Computed values

## Co6TiSi4 (cobalt titanium silicide) (P-6m2)
GGA-PBEsol results
D(E) averaged from about 0.4 eV below to about 0.4 eV above EF: 0.753 states/eV per atom

## InSeF (C2/m), sheet, 1 layer
BEEF-vdW results
remark: doubtful: it includes the strain energy of another functional's geometry
E_f: -1.37 eV atom⁻¹

## Fe2Co3Pt2Ni intermetallic (C2), B-on-Ni substitution (B_Ni), 1-in-4 replacement
HSE12s results
remark: doubtful: the cells may be in different spin or electronic states, so their differences needn't come from the stated change
D(E) averaged from about 0.4 eV below to about 0.4 eV above EF: 0.268 states/eV per atom
spin polarization near EF: -20.30 %
net spin magnetic moment per cell: 57.05 μ_B
largest single-site spin moment (m_max): 3.564 μ_B

## Hf3Ge2 (hafnium germanide) (P4/mbm), W-on-Hf substitution (W_Hf) (6-fold site), 1-in-18 replacement
r²SCAN results
ΔE_sub: 1.82 eV

## SrPd4Ag intermetallic (F-43m)
GGA-PBEsol results
D(E) averaged from about 0.4 eV below to about 0.4 eV above EF: 0.621 states/eV per atom
modulus of rigidity (Hill average): 40.86 GPa
E_Hill: 110.1 GPa
C11: 165.8 GPa
C12: 96.99 GPa
C44: 45.81 GPa

## TlAsTe2(11-20) surface (R3m), 8.3 Å thin film
r²SCAN results
specific surface energy: 0.15 J/m2

## FeCoPdNi (P4mm), neutral Pd vacancy, 32-atom cell
vdW-DF2 results
D(E) averaged from about 0.4 eV below to about 0.4 eV above EF: 1.161 states/eV per atom
spin polarization near EF: -66.29 %
net spin magnetic moment per cell: 42.61 μ_B
largest single-site spin moment (m_max): 2.668 μ_B

## Ta2W, (001) film, about 10 Å thick, with V for the outermost Ta
GGA-PBEsol results
computed band gap: 0.00 eV